DFT results

| crystal | space group | functional | lattice parameter a [Å] | c-axis length [Å] | D_calc [g/cm³] | mean NN distance [Å] |
|---|---|---|---|---|---|---|
| ordered Hf0.5Ti0.5N | P-6m2 | GGA-PBEsol | 3.031 | 5.227 | 10.16 | 2.168 |